A defect pair of Hf-site Sn and Hf-site Si ($\mathrm{Sn_{Hf}}$–$\mathrm{Si_{Hf}}$) in monoclinic hafnia in P2$_{1}$/c (charge +1, spin 1/2, about C1 symmetry, nucleus: Si with 4 O at 1.64 to 1.67 Å, part of the defect, 2.84 Å from the atom with the most spin) was studied in DD-PBE0 on HSE06 geometries, where its Voronoi atomic spin population ρ equals -0.006 electrons.